DFT results

compound, space group, theory, result
YMgAgCd, F-43m, r2SCAN, L* 66; a* value 15; CIE 1976 b* coordinate -9; chroma C* 17
Sc2SnP, Cmcm, r2SCAN, K0 84 GPa
YV2Si2, I4/mmm, r2SCAN, Y 4d PDOS at EF (states/eV/Y atom) 0.41; V 3d PDOS at EF (states/eV/V atom) 0.62; Si 3p PDOS at EF (states/eV/Si atom) 0.062
KAg2UCl8, P-1, r2SCAN+U shifted to the HSE06 gap, "refractive index extrapolated to infinite wavelength 1.87; electronic contribution to the dielectric constant 3.50; refractive index n (λ = 589 nm) 1.88; birefringence Δn at long wavelengths 0.173; refractive-index anisotropy at 589 nm 0.138; E_onset (direct absorption, α = 1/μm) 1.61 eV"